Relaxed structures from a DFT study of these cases:
- bis(tert-butylimido)bis(dimethylamido)molybdenum adsorbed on TiN(111), with a full layer of O in the places of the next N, and H on one O in three
- the reaction O-H* + Mo(NtBu)2(NMe2)2 → O-Mo(NtBu)2(NMe2)* + HNMe2 (with further changes of bonds; Mo(NtBu)2(NMe2)2 = bis(tert-butylimido)bis(dimethylamido)molybdenum) on TiN(111), with a full layer of O in the places of the next N, and H on one O in three

They can include metastable forms and reference structures, such as a clean host or a free molecule. Learned potentials proposed many of the starting structures, and made any amorphous part.

A slab (C12H37MoN67O42Ti84), relaxed in r2SCAN+rVV10 with the first 84 atoms held:
243
Lattice="13.6884 0 0 -6.8442 11.8545 0 0 0 32.5" pbc="T T F"
O 4.563 0 6
O 1.63 0.564 6
O 12.385 1.129 6
O 9.452 1.694 6
O 6.518 2.258 6
O 3.585 2.822 6
O 0.652 3.387 6
O -2.281 3.952 6
O 8.474 4.516 6
O 5.541 5.08 6
O 2.607 5.645 6
O -0.326 6.21 6
O -3.259 6.774 6
O 7.496 7.338 6
O 4.563 7.903 6
O 1.63 8.468 6
O -1.304 9.032 6
O -4.237 9.596 6
O 6.518 10.161 6
O 3.585 10.726 6
O 0.652 11.29 6
Ti 9.126 0 6.95
Ti 6.192 0.564 6.95
Ti 3.259 1.129 6.95
Ti 0.326 1.694 6.95
Ti 11.081 2.258 6.95
Ti 8.148 2.822 6.95
Ti 5.215 3.387 6.95
Ti 2.281 3.952 6.95
Ti -0.652 4.516 6.95
Ti 10.103 5.08 6.95
Ti 7.17 5.645 6.95
Ti 4.237 6.21 6.95
Ti 1.304 6.774 6.95
Ti -1.63 7.338 6.95
Ti -4.563 7.903 6.95
Ti 6.192 8.468 6.95
Ti 3.259 9.032 6.95
Ti 0.326 9.596 6.95
Ti -2.607 10.161 6.95
Ti -5.541 10.726 6.95
Ti 5.215 11.29 6.95
N 0 0 8.17
N 10.755 0.564 8.17
N 7.822 1.129 8.17
N 4.889 1.694 8.17
N 1.956 2.258 8.17
N -0.978 2.822 8.17
N 9.778 3.387 8.17
N 6.844 3.952 8.17
N 3.911 4.516 8.17
N 0.978 5.08 8.17
N -1.956 5.645 8.17
N 8.8 6.21 8.17
N 5.866 6.774 8.17
N 2.933 7.338 8.17
N 0 7.903 8.17
N -2.933 8.468 8.17
N 7.822 9.032 8.17
N 4.889 9.596 8.17
N 1.956 10.161 8.17
N -0.978 10.726 8.17
N -3.911 11.29 8.17
Ti 4.563 0 9.389
Ti 1.63 0.564 9.389
Ti 12.385 1.129 9.389
Ti 9.452 1.694 9.389
Ti 6.518 2.258 9.389
Ti 3.585 2.822 9.389
Ti 0.652 3.387 9.389
Ti -2.281 3.952 9.389
Ti 8.474 4.516 9.389
Ti 5.541 5.08 9.389
Ti 2.607 5.645 9.389
Ti -0.326 6.21 9.389
Ti -3.259 6.774 9.389
Ti 7.496 7.338 9.389
Ti 4.563 7.903 9.389
Ti 1.63 8.468 9.389
Ti -1.304 9.032 9.389
Ti -4.237 9.596 9.389
Ti 6.518 10.161 9.389
Ti 3.585 10.726 9.389
Ti 0.652 11.29 9.389
N 9.122 0.004 10.612
N 6.196 0.566 10.612
N 3.258 1.126 10.613
N 0.323 1.696 10.613
N 11.085 2.261 10.612
N 8.147 2.819 10.612
N 5.211 3.39 10.613
N 2.286 3.952 10.613
N -0.652 4.513 10.613
N 10.1 5.084 10.613
N 7.174 5.647 10.612
N 4.237 6.207 10.612
N 1.3 6.776 10.612
N -1.627 7.341 10.612
N 9.125 7.9 10.613
N 6.19 8.472 10.613
N 3.261 9.033 10.611
N 0.324 9.592 10.612
N -2.611 10.164 10.612
N -5.537 10.727 10.613
N 5.216 11.287 10.613
Ti 0.001 -0.001 11.837
Ti 10.756 0.566 11.832
Ti 7.821 1.131 11.85
Ti 4.887 1.696 11.832
Ti 1.957 2.259 11.836
Ti 9.777 3.389 11.832
Ti 6.846 3.952 11.834
Ti 3.911 4.522 11.848
Ti 0.977 5.08 11.835
Ti -1.956 5.647 11.834
Ti 5.866 6.775 11.834
Ti 2.932 7.338 11.833
Ti 0.001 7.901 11.849
Ti -2.931 8.468 11.835
Ti 7.821 9.034 11.837
Ti 4.884 9.596 11.846
Ti 1.953 10.163 11.832
Ti -0.977 10.724 11.832
Ti -0.977 2.823 11.853
Ti 8.799 6.212 11.853
Ti -3.911 11.292 11.854
N 1.638 0.556 13.069
N 12.387 1.142 13.065
N 9.44 1.69 13.066
N 6.528 2.253 13.065
N 3.586 2.828 13.071
N 0.641 3.384 13.067
N -2.272 3.944 13.067
N 8.476 4.53 13.068
N 5.528 5.077 13.067
N 2.616 5.636 13.067
N -0.324 6.224 13.068
N -3.27 6.771 13.067
N 7.504 7.332 13.067
N 4.565 7.917 13.064
N 1.614 8.464 13.065
N -1.299 9.028 13.07
N -4.237 9.609 13.066
N 6.515 10.161 13.071
N 3.595 10.718 13.064
N 0.654 11.303 13.064
N -2.292 11.853 13.064
Ti 6.117 0.54 14.239
Ti 0.386 1.643 14.244
Ti 11.003 2.231 14.247
Ti 8.163 2.907 14.247
Ti 5.274 3.333 14.246
Ti 2.205 3.922 14.248
Ti -0.634 4.6 14.248
Ti 10.167 5.028 14.249
Ti 7.09 5.622 14.249
Ti 4.252 6.293 14.246
Ti 1.365 6.721 14.246
Ti -1.71 7.318 14.249
Ti -4.547 7.982 14.245
Ti 6.254 8.421 14.244
Ti 3.177 9.006 14.242
Ti 0.335 9.679 14.245
Ti 5.233 11.369 14.242
Ti 2.343 11.8 14.246
Ti 3.263 1.175 14.269
Ti -2.574 10.13 14.258
Ti -5.583 10.714 14.282
O 13.686 -0.001 15.274
O 10.756 0.563 15.268
O 4.894 1.698 15.261
O 1.957 2.258 15.277
O 9.778 3.386 15.272
O 6.842 3.953 15.271
O 0.98 5.079 15.273
O -1.955 5.647 15.272
O 5.865 6.78 15.274
O 2.933 7.341 15.272
O -2.935 8.468 15.271
O 7.82 9.034 15.274
O 1.953 10.162 15.268
O -0.977 10.734 15.271
O 7.824 1.13 15.379
O -0.981 2.827 15.369
O 3.911 4.517 15.381
O 8.802 6.205 15.377
O 0 7.905 15.382
O 4.874 9.598 15.361
O -3.904 11.285 15.392
H 7.844 1.133 16.341
H -0.979 2.826 16.332
H 3.909 4.526 16.343
H 8.797 6.205 16.34
H 0.015 7.892 16.344
H 4.859 9.58 16.324
H -3.819 11.242 16.479
H 4.977 0.633 17.344
H 12.743 0.752 17.26
H 7.939 7.902 17.276
H 0.899 2.636 17.409
H -1.724 10.147 17.355
H 6.222 9.751 17.558
H 3.505 1.466 17.847
H -3.098 9.14 17.845
N -3.448 11.217 17.921
H 6.909 6.677 18.038
C 4.156 0.618 18.065
H 11.633 1.885 18.075
H 5.135 8.432 18.113
C -2.55 10.055 18.066
C 12.393 1.112 18.229
C 7.649 7.458 18.229
H -0.278 3.676 18.261
C 0.478 2.892 18.383
C 5.852 9.198 18.425
H 11.912 0.278 18.744
H 8.525 7.018 18.715
H 1.284 3.301 18.997
H 4.576 0.728 19.074
C -0.131 1.655 19.059
C 7.056 8.557 19.119
H 5.356 9.901 19.096
H -2.129 9.993 19.08
N 0.915 0.671 19.165
N 8.076 9.554 19.313
Mo -4.88 11.146 19.389
H -1.394 2.765 20.424
H 5.878 7.227 20.355
C -0.609 2.007 20.472
C 6.652 7.988 20.482
H 12.68 1.121 20.968
H 7.511 7.529 20.974
H 2.819 1.559 21.104
H 0.216 2.398 21.07
H 6.264 8.78 21.125
N -4.012 11.313 21.132
H -3.902 9.256 21.516
C 3.039 0.739 21.785
C -3.724 10.202 22.021
H 4.081 0.835 22.117
H -2.675 10.235 22.344
H 2.397 0.836 22.672
H -4.35 10.248 22.923

A slab (C12H37MoN67O42Ti84), relaxed in r2SCAN+rVV10 with the first 84 atoms held:
243
Lattice="13.6884 0 0 -6.8442 11.8545 0 0 0 32.5" pbc="T T F"
O 4.563 0 6
O 1.63 0.564 6
O 12.385 1.129 6
O 9.452 1.694 6
O 6.518 2.258 6
O 3.585 2.822 6
O 0.652 3.387 6
O -2.281 3.952 6
O 8.474 4.516 6
O 5.541 5.08 6
O 2.607 5.645 6
O -0.326 6.21 6
O -3.259 6.774 6
O 7.496 7.338 6
O 4.563 7.903 6
O 1.63 8.468 6
O -1.304 9.032 6
O -4.237 9.596 6
O 6.518 10.161 6
O 3.585 10.726 6
O 0.652 11.29 6
Ti 9.126 0 6.95
Ti 6.192 0.564 6.95
Ti 3.259 1.129 6.95
Ti 0.326 1.694 6.95
Ti 11.081 2.258 6.95
Ti 8.148 2.822 6.95
Ti 5.215 3.387 6.95
Ti 2.281 3.952 6.95
Ti -0.652 4.516 6.95
Ti 10.103 5.08 6.95
Ti 7.17 5.645 6.95
Ti 4.237 6.21 6.95
Ti 1.304 6.774 6.95
Ti -1.63 7.338 6.95
Ti -4.563 7.903 6.95
Ti 6.192 8.468 6.95
Ti 3.259 9.032 6.95
Ti 0.326 9.596 6.95
Ti -2.607 10.161 6.95
Ti -5.541 10.726 6.95
Ti 5.215 11.29 6.95
N 0 0 8.17
N 10.755 0.564 8.17
N 7.822 1.129 8.17
N 4.889 1.694 8.17
N 1.956 2.258 8.17
N -0.978 2.822 8.17
N 9.778 3.387 8.17
N 6.844 3.952 8.17
N 3.911 4.516 8.17
N 0.978 5.08 8.17
N -1.956 5.645 8.17
N 8.8 6.21 8.17
N 5.866 6.774 8.17
N 2.933 7.338 8.17
N 0 7.903 8.17
N -2.933 8.468 8.17
N 7.822 9.032 8.17
N 4.889 9.596 8.17
N 1.956 10.161 8.17
N -0.978 10.726 8.17
N -3.911 11.29 8.17
Ti 4.563 0 9.389
Ti 1.63 0.564 9.389
Ti 12.385 1.129 9.389
Ti 9.452 1.694 9.389
Ti 6.518 2.258 9.389
Ti 3.585 2.822 9.389
Ti 0.652 3.387 9.389
Ti -2.281 3.952 9.389
Ti 8.474 4.516 9.389
Ti 5.541 5.08 9.389
Ti 2.607 5.645 9.389
Ti -0.326 6.21 9.389
Ti -3.259 6.774 9.389
Ti 7.496 7.338 9.389
Ti 4.563 7.903 9.389
Ti 1.63 8.468 9.389
Ti -1.304 9.032 9.389
Ti -4.237 9.596 9.389
Ti 6.518 10.161 9.389
Ti 3.585 10.726 9.389
Ti 0.652 11.29 9.389
N 9.127 0.002 10.609
N 6.195 0.565 10.611
N 3.255 1.126 10.61
N 0.323 1.696 10.614
N 11.084 2.257 10.616
N 8.148 2.821 10.609
N 5.214 3.385 10.612
N 2.287 3.953 10.614
N -0.652 4.511 10.613
N 10.096 5.085 10.61
N 7.169 5.647 10.613
N 4.236 6.207 10.614
N 1.302 6.778 10.611
N -1.628 7.339 10.609
N -4.562 7.905 10.613
N 6.193 8.468 10.613
N 3.261 9.036 10.619
N 0.326 9.597 10.612
N -2.611 10.165 10.614
N -5.538 10.727 10.615
N 5.216 11.283 10.615
Ti 0 0.001 11.841
Ti 10.764 0.555 11.832
Ti 7.823 1.127 11.844
Ti 4.878 1.686 11.833
Ti 1.956 2.261 11.839
Ti 9.778 3.395 11.828
Ti 6.846 3.962 11.824
Ti 3.923 4.508 11.844
Ti 0.982 5.08 11.829
Ti -1.967 5.637 11.825
Ti 8.795 6.221 11.837
Ti 5.861 6.777 11.847
Ti 2.941 7.33 11.827
Ti -2.935 8.47 11.835
Ti 7.816 9.032 11.835
Ti 1.954 10.17 11.84
Ti -0.983 10.728 11.817
Ti -0.978 2.823 11.856
Ti 0.001 7.913 11.853
Ti 4.893 9.588 11.85
Ti -3.905 11.289 11.859
N 6.526 2.257 13.044
N -0.319 6.214 13.047
N -1.298 9.035 13.049
N 1.643 0.556 13.07
N 12.389 1.142 13.071
N 9.443 1.688 13.054
N 3.585 2.839 13.065
N 0.639 3.383 13.069
N -2.273 3.943 13.065
N 8.473 4.514 13.069
N 5.525 5.077 13.068
N 2.603 5.652 13.074
N -3.266 6.771 13.063
N 7.513 7.328 13.073
N 4.56 7.924 13.075
N 1.621 8.464 13.061
N -4.23 9.609 13.067
N 6.51 10.159 13.076
N 3.58 10.73 13.078
N 0.654 11.279 13.061
N -2.28 11.852 13.065
Ti 6.188 0.556 14.216
Ti 3.28 1.205 14.243
Ti 11.004 2.233 14.241
Ti 5.268 3.333 14.236
Ti 2.205 3.934 14.242
Ti -0.64 4.599 14.244
Ti 10.164 5.03 14.239
Ti 7.093 5.608 14.242
Ti 4.245 6.299 14.245
Ti -1.645 7.317 14.239
Ti 3.172 9.022 14.25
Ti -2.555 10.131 14.233
Ti 5.222 11.37 14.248
Ti 0.391 1.64 14.254
Ti 8.153 2.83 14.295
Ti 1.301 6.78 14.314
Ti -4.528 7.985 14.25
Ti 6.26 8.411 14.252
Ti 0.323 9.614 14.281
Ti -5.608 10.704 14.26
Ti 2.286 11.848 14.304
O 7.815 1.136 15.227
O -0.02 7.899 15.229
O -0.001 0 15.281
O 10.745 0.562 15.275
O 4.899 1.688 15.272
O 1.963 2.263 15.275
O 9.768 3.391 15.27
O 6.847 3.933 15.281
O 0.978 5.09 15.271
O -1.96 5.651 15.269
O 5.865 6.768 15.273
O 2.919 7.341 15.275
O -2.912 8.465 15.278
O 7.833 9.028 15.275
O 1.945 10.175 15.293
O -3.896 11.297 15.343
O -0.978 2.826 15.382
O 3.912 4.52 15.38
O 8.799 6.209 15.379
O 4.89 9.595 15.384
O -0.962 10.738 15.557
H -0.984 2.836 16.343
H 3.905 4.55 16.341
H 8.786 6.186 16.34
H 4.893 9.595 16.346
H -3.631 11.287 16.308
H 6.395 1.402 16.6
H -1.357 8.501 16.597
H -5.626 10.839 17.271
H 8.417 0.42 17.527
H 0.893 8.656 17.455
N 6.431 1.151 17.588
H 2.17 1.33 17.585
H 8.28 2.178 17.62
H 0.136 7.068 17.618
N -1.22 8.69 17.591
Mo -1.217 10.913 17.681
H 4.666 2.239 17.8
C 0.09 8.108 17.949
H -3.255 8.311 17.87
N -2.956 11.222 17.866
C 7.855 1.236 17.977
H -2.201 6.905 18.139
H 6.142 3.148 18.206
H -4.958 9.48 18.179
C -5.261 10.524 18.247
C 5.638 2.178 18.282
C -2.307 7.985 18.29
C 2.285 1.028 18.629
C -4.112 11.417 18.739
H 0.213 8.164 19.027
H -6.09 10.598 18.956
H 1.32 1.141 19.127
H 7.928 1.181 19.059
H 3 1.692 19.116
H 5.516 1.909 19.332
N -0.506 10.795 19.285
H -2.27 8.214 19.354
H 1.794 9.456 19.856
H 2.122 11.19 19.857
C -3.77 11.078 20.185
H -3.532 10.018 20.285
C 1.633 10.384 20.404
H -2.91 11.657 20.52
C 0.134 10.669 20.571
H -4.621 11.304 20.831
H 7.27 0.961 20.889
H -0.396 8.569 20.878
C 6.79 0.113 21.375
C -0.525 9.532 21.37
H 2.107 10.294 21.384
H 5.731 0.34 21.503
H -1.591 9.72 21.494
H -0.067 9.47 22.36
H 0.392 11.848 22.365

A slab (C12H37MoN67O42Ti84), relaxed in r2SCAN+rVV10 with the first 84 atoms held:
243
Lattice="13.6884 0 0 -6.8442 11.8545 0 0 0 32.5" pbc="T T F"
O 4.563 0 6
O 1.63 0.564 6
O 12.385 1.129 6
O 9.452 1.694 6
O 6.518 2.258 6
O 3.585 2.822 6
O 0.652 3.387 6
O -2.281 3.952 6
O 8.474 4.516 6
O 5.541 5.08 6
O 2.607 5.645 6
O -0.326 6.21 6
O -3.259 6.774 6
O 7.496 7.338 6
O 4.563 7.903 6
O 1.63 8.468 6
O -1.304 9.032 6
O -4.237 9.596 6
O 6.518 10.161 6
O 3.585 10.726 6
O 0.652 11.29 6
Ti 9.126 0 6.95
Ti 6.192 0.564 6.95
Ti 3.259 1.129 6.95
Ti 0.326 1.694 6.95
Ti 11.081 2.258 6.95
Ti 8.148 2.822 6.95
Ti 5.215 3.387 6.95
Ti 2.281 3.952 6.95
Ti -0.652 4.516 6.95
Ti 10.103 5.08 6.95
Ti 7.17 5.645 6.95
Ti 4.237 6.21 6.95
Ti 1.304 6.774 6.95
Ti -1.63 7.338 6.95
Ti -4.563 7.903 6.95
Ti 6.192 8.468 6.95
Ti 3.259 9.032 6.95
Ti 0.326 9.596 6.95
Ti -2.607 10.161 6.95
Ti -5.541 10.726 6.95
Ti 5.215 11.29 6.95
N 0 0 8.17
N 10.755 0.564 8.17
N 7.822 1.129 8.17
N 4.889 1.694 8.17
N 1.956 2.258 8.17
N -0.978 2.822 8.17
N 9.778 3.387 8.17
N 6.844 3.952 8.17
N 3.911 4.516 8.17
N 0.978 5.08 8.17
N -1.956 5.645 8.17
N 8.8 6.21 8.17
N 5.866 6.774 8.17
N 2.933 7.338 8.17
N 0 7.903 8.17
N -2.933 8.468 8.17
N 7.822 9.032 8.17
N 4.889 9.596 8.17
N 1.956 10.161 8.17
N -0.978 10.726 8.17
N -3.911 11.29 8.17
Ti 4.563 0 9.389
Ti 1.63 0.564 9.389
Ti 12.385 1.129 9.389
Ti 9.452 1.694 9.389
Ti 6.518 2.258 9.389
Ti 3.585 2.822 9.389
Ti 0.652 3.387 9.389
Ti -2.281 3.952 9.389
Ti 8.474 4.516 9.389
Ti 5.541 5.08 9.389
Ti 2.607 5.645 9.389
Ti -0.326 6.21 9.389
Ti -3.259 6.774 9.389
Ti 7.496 7.338 9.389
Ti 4.563 7.903 9.389
Ti 1.63 8.468 9.389
Ti -1.304 9.032 9.389
Ti -4.237 9.596 9.389
Ti 6.518 10.161 9.389
Ti 3.585 10.726 9.389
Ti 0.652 11.29 9.389
N 9.122 0.003 10.612
N 6.196 0.566 10.611
N 3.258 1.124 10.612
N 0.323 1.696 10.612
N 11.086 2.26 10.611
N 8.147 2.819 10.612
N 5.211 3.39 10.612
N 2.286 3.954 10.612
N -0.652 4.514 10.611
N 10.1 5.084 10.611
N 7.172 5.649 10.614
N 4.236 6.207 10.613
N 1.301 6.779 10.614
N -1.628 7.341 10.611
N 9.122 7.9 10.614
N 6.19 8.471 10.614
N 3.263 9.033 10.613
N 0.325 9.593 10.613
N -2.611 10.163 10.613
N -5.537 10.726 10.614
N 5.214 11.286 10.611
Ti -0.001 0.002 11.833
Ti 10.757 0.568 11.829
Ti 4.889 1.693 11.831
Ti 1.956 2.259 11.831
Ti -0.976 2.827 11.847
Ti 9.777 3.387 11.832
Ti 6.844 3.953 11.832
Ti 0.979 5.082 11.835
Ti -1.955 5.648 11.832
Ti 8.802 6.208 11.848
Ti 5.867 6.779 11.84
Ti 2.932 7.341 11.838
Ti -0.005 7.903 11.848
Ti -2.937 8.469 11.835
Ti 7.821 9.031 11.841
Ti 1.954 10.16 11.833
Ti -0.978 10.726 11.834
Ti 7.822 1.129 11.852
Ti 3.912 4.518 11.851
Ti 4.888 9.598 11.854
Ti -3.911 11.29 11.852
N 1.639 0.557 13.066
N 12.387 1.14 13.064
N 9.442 1.691 13.063
N 6.53 2.249 13.066
N 3.588 2.835 13.065
N 0.64 3.382 13.065
N -2.269 3.942 13.063
N 8.475 4.53 13.065
N 5.53 5.077 13.066
N 2.616 5.638 13.067
N -0.323 6.224 13.065
N -3.274 6.772 13.066
N 7.496 7.339 13.078
N 4.565 7.918 13.072
N 1.624 8.468 13.071
N -1.294 9.024 13.068
N -4.235 9.608 13.07
N 6.509 10.154 13.068
N 3.591 10.719 13.062
N 0.653 11.301 13.066
N -2.293 11.85 13.068
Ti 6.115 0.537 14.248
Ti 3.275 1.212 14.247
Ti 0.387 1.64 14.244
Ti 11.006 2.228 14.245
Ti 8.166 2.905 14.246
Ti 5.281 3.333 14.243
Ti 2.203 3.928 14.247
Ti -0.636 4.599 14.244
Ti 10.168 5.027 14.238
Ti 7.09 5.623 14.246
Ti 4.249 6.288 14.245
Ti 1.364 6.726 14.245
Ti -1.709 7.311 14.247
Ti 0.347 9.677 14.249
Ti -2.547 10.105 14.249
Ti -5.617 10.7 14.25
Ti 5.227 11.339 14.246
Ti 2.34 11.804 14.237
Ti -4.554 7.984 14.251
Ti 6.222 8.443 14.29
Ti 3.216 9.015 14.274
O 0.003 0.005 15.26
O 10.759 0.568 15.264
O 4.89 1.694 15.269
O 1.955 2.259 15.269
O 9.781 3.387 15.267
O 6.846 3.954 15.27
O 0.979 5.083 15.272
O -1.955 5.644 15.27
O 5.861 6.771 15.272
O 2.929 7.339 15.275
O -2.935 8.466 15.273
O 7.823 9.035 15.285
O 1.954 10.163 15.268
O -0.976 10.725 15.27
O 7.823 1.13 15.38
O -0.977 2.824 15.38
O 3.92 4.502 15.365
O 8.809 6.195 15.374
O -0.006 7.903 15.378
O 4.874 9.625 15.4
O -3.909 11.292 15.382
H 7.81 1.135 16.342
H -0.974 2.851 16.341
H 3.925 4.485 16.328
H 8.847 6.142 16.334
H -0.022 7.887 16.341
H -3.9 11.3 16.344
H 4.786 9.826 16.46
H 2.997 5.921 17.196
H 12.287 0.313 17.307
H 3.141 11.673 17.282
H 7.801 7.441 17.359
H 1.628 7.888 17.594
H 6.242 6.686 17.655
H 2.53 10.1 17.818
N 4.626 10.322 17.899
H 6.623 11.009 17.912
C 3.267 10.874 18.019
C 7.13 7.076 18.147
C 5.614 11.398 18.065
H 2.058 4.851 18.249
C 2.894 5.553 18.217
H 3.807 5.04 18.532
H 0.539 6.855 18.563
C 1.406 7.521 18.599
H 7.627 6.27 18.706
N 3.77 7.641 19.022
N 6.806 8.189 19.018
H -4.96 9.022 18.991
H 3.098 11.288 19.022
C 2.635 6.762 19.12
H 5.545 11.852 19.063
H 1.175 8.371 19.244
Mo 4.999 8.856 19.283
C 7.973 8.693 19.717
H 8.429 7.909 20.337
H 7.707 9.536 20.352
H 1.582 5.636 20.639
C 2.43 6.322 20.569
N 4.908 9.648 20.848
H 3.321 5.812 20.939
H 2.233 7.184 21.207
H 2.761 11.161 21.48
H 2.365 9.446 21.655
H 11.903 0.149 22.082
C 2.92 10.275 22.097
C 4.412 9.936 22.17
H 4.087 7.851 22.662
C 5.192 11.133 22.726
H 6.257 10.902 22.776
H 5.694 8.454 23.092
C 4.634 8.708 23.059
H 2.521 10.472 23.095
H 4.843 11.385 23.73
H 4.289 8.905 24.077

A slab (C12H37MoN67O42Ti84), relaxed in r2SCAN+rVV10 with the first 84 atoms held:
243
Lattice="13.6884 0 0 -6.8442 11.8545 0 0 0 32.5" pbc="T T F"
O 4.563 0 6
O 1.63 0.564 6
O 12.385 1.129 6
O 9.452 1.694 6
O 6.518 2.258 6
O 3.585 2.822 6
O 0.652 3.387 6
O -2.281 3.952 6
O 8.474 4.516 6
O 5.541 5.08 6
O 2.607 5.645 6
O -0.326 6.21 6
O -3.259 6.774 6
O 7.496 7.338 6
O 4.563 7.903 6
O 1.63 8.468 6
O -1.304 9.032 6
O -4.237 9.596 6
O 6.518 10.161 6
O 3.585 10.726 6
O 0.652 11.29 6
Ti 9.126 0 6.95
Ti 6.192 0.564 6.95
Ti 3.259 1.129 6.95
Ti 0.326 1.694 6.95
Ti 11.081 2.258 6.95
Ti 8.148 2.822 6.95
Ti 5.215 3.387 6.95
Ti 2.281 3.952 6.95
Ti -0.652 4.516 6.95
Ti 10.103 5.08 6.95
Ti 7.17 5.645 6.95
Ti 4.237 6.21 6.95
Ti 1.304 6.774 6.95
Ti -1.63 7.338 6.95
Ti -4.563 7.903 6.95
Ti 6.192 8.468 6.95
Ti 3.259 9.032 6.95
Ti 0.326 9.596 6.95
Ti -2.607 10.161 6.95
Ti -5.541 10.726 6.95
Ti 5.215 11.29 6.95
N 0 0 8.17
N 10.755 0.564 8.17
N 7.822 1.129 8.17
N 4.889 1.694 8.17
N 1.956 2.258 8.17
N -0.978 2.822 8.17
N 9.778 3.387 8.17
N 6.844 3.952 8.17
N 3.911 4.516 8.17
N 0.978 5.08 8.17
N -1.956 5.645 8.17
N 8.8 6.21 8.17
N 5.866 6.774 8.17
N 2.933 7.338 8.17
N 0 7.903 8.17
N -2.933 8.468 8.17
N 7.822 9.032 8.17
N 4.889 9.596 8.17
N 1.956 10.161 8.17
N -0.978 10.726 8.17
N -3.911 11.29 8.17
Ti 4.563 0 9.389
Ti 1.63 0.564 9.389
Ti 12.385 1.129 9.389
Ti 9.452 1.694 9.389
Ti 6.518 2.258 9.389
Ti 3.585 2.822 9.389
Ti 0.652 3.387 9.389
Ti -2.281 3.952 9.389
Ti 8.474 4.516 9.389
Ti 5.541 5.08 9.389
Ti 2.607 5.645 9.389
Ti -0.326 6.21 9.389
Ti -3.259 6.774 9.389
Ti 7.496 7.338 9.389
Ti 4.563 7.903 9.389
Ti 1.63 8.468 9.389
Ti -1.304 9.032 9.389
Ti -4.237 9.596 9.389
Ti 6.518 10.161 9.389
Ti 3.585 10.726 9.389
Ti 0.652 11.29 9.389
N 9.123 0.002 10.614
N 6.195 0.564 10.615
N 3.259 1.128 10.61
N 0.325 1.691 10.612
N 11.087 2.259 10.613
N 8.147 2.818 10.613
N 5.207 3.391 10.611
N 2.281 3.953 10.613
N -0.652 4.514 10.614
N 10.102 5.085 10.611
N 7.172 5.645 10.608
N 4.237 6.212 10.614
N 1.305 6.774 10.614
N -1.627 7.343 10.618
N -4.562 7.903 10.612
N 6.189 8.471 10.614
N 3.262 9.034 10.615
N 0.327 9.59 10.615
N -2.606 10.164 10.609
N -5.538 10.726 10.611
N 5.211 11.287 10.61
Ti 10.756 0.567 11.84
Ti 4.889 1.702 11.829
Ti 1.957 2.268 11.826
Ti -0.966 2.815 11.844
Ti 9.782 3.385 11.827
Ti 6.833 3.944 11.824
Ti 3.906 4.528 11.838
Ti 0.974 5.083 11.848
Ti -1.947 5.637 11.826
Ti 5.865 6.776 11.834
Ti 2.927 7.339 11.836
Ti -2.934 8.477 11.839
Ti 7.817 9.034 11.817
Ti 1.956 10.162 11.842
Ti -0.969 10.717 11.833
Ti -3.91 11.288 11.845
Ti 6.834 11.846 11.834
Ti 7.821 1.129 11.855
Ti 8.8 6.22 11.852
Ti 0.006 7.895 11.85
Ti 4.895 9.595 11.86
N 1.637 0.564 13.046
N 8.48 4.521 13.045
N 7.502 7.34 13.047
N 12.384 1.144 13.065
N 9.439 1.69 13.067
N 6.526 2.249 13.064
N 3.584 2.82 13.071
N 0.637 3.384 13.068
N -2.286 3.958 13.072
N 5.533 5.077 13.063
N 2.624 5.635 13.074
N -0.328 6.231 13.074
N -3.266 6.77 13.058
N 4.57 7.915 13.068
N 1.622 8.466 13.077
N -1.308 9.037 13.077
N -4.234 9.587 13.061
N 6.52 10.159 13.066
N 3.599 10.717 13.072
N 0.656 11.303 13.071
N -2.291 11.848 13.056
Ti 6.115 0.54 14.242
Ti 0.379 1.641 14.234
Ti 11.004 2.241 14.241
Ti 8.16 2.905 14.241
Ti 5.274 3.336 14.239
Ti 2.204 3.914 14.244
Ti -0.642 4.605 14.243
Ti 7.152 5.624 14.239
Ti -1.715 7.329 14.249
Ti 6.247 8.435 14.233
Ti 0.333 9.677 14.247
Ti -5.542 10.716 14.218
Ti 5.233 11.366 14.246
Ti 3.263 1.134 14.3
Ti 10.104 5.085 14.309
Ti 4.274 6.29 14.251
Ti 1.372 6.718 14.252
Ti -4.564 7.922 14.275
Ti 3.19 9.011 14.266
Ti -2.603 10.155 14.307
Ti 2.345 11.803 14.252
O 8.782 6.203 15.222
O -3.919 11.294 15.234
O 10.762 0.572 15.271
O 4.879 1.698 15.27
O 1.958 2.239 15.283
O 9.778 3.397 15.27
O 6.84 3.958 15.267
O 0.976 5.074 15.273
O -1.97 5.647 15.274
O 5.89 6.772 15.278
O 2.946 7.336 15.281
O -2.943 8.479 15.292
O 4.905 9.596 15.346
O 1.955 10.163 15.281
O -0.987 10.723 15.276
O -6.835 11.85 15.272
O 7.82 1.135 15.382
O -0.978 2.828 15.379
O 3.911 4.514 15.38
O 0.001 7.902 15.384
O 7.84 9.044 15.555
H 7.811 1.153 16.343
H -0.99 2.865 16.339
H 3.897 4.491 16.341
H 0.003 7.904 16.346
H 5.173 9.561 16.309
H 7.605 6.795 16.58
H -5.458 11.587 16.614
H 3.484 10.694 17.241
H -3.875 7.072 17.424
H 3.594 8.139 17.549
H -3.37 10.701 17.547
H 3.249 0.596 17.632
H 9.149 5.446 17.608
N 7.705 6.988 17.578
N -5.391 11.333 17.6
Mo 7.59 9.204 17.683
H 5.701 6.458 17.799
H 13.313 0.456 17.853
C 9.048 6.484 17.932
N 5.843 9.458 17.864
C -3.975 11.49 17.991
H 6.848 5.139 18.117
H 1.053 1.46 18.203
C 3.877 10.842 18.246
H 4.486 11.745 18.247
C 0.613 0.462 18.305
C 6.655 6.209 18.254
C 3.797 8.373 18.596
C 4.678 9.624 18.731
H 3.032 10.997 18.921
H 9.18 6.556 19.008
H 4.272 7.513 19.069
H 2.844 8.556 19.097
H -3.904 11.444 19.075
H 6.641 6.45 19.317
N 8.299 9.108 19.289
H 0.543 0.2 19.361
H -3.004 7.924 19.844
H -2.798 9.675 19.895
C 5.097 9.819 20.183
H 5.662 10.744 20.3
C -3.234 8.823 20.415
H 5.721 8.989 20.515
C -4.75 8.998 20.577
H 8.57 6.857 20.848
H 4.212 9.871 20.82
H -4.627 11.153 20.924
C 8.361 7.8 21.351
H -2.761 8.739 21.396
C -5.038 10.265 21.402
H 7.282 7.898 21.468
H 7.577 10.402 21.529
H 8.812 7.76 22.345
H -4.58 10.168 22.388
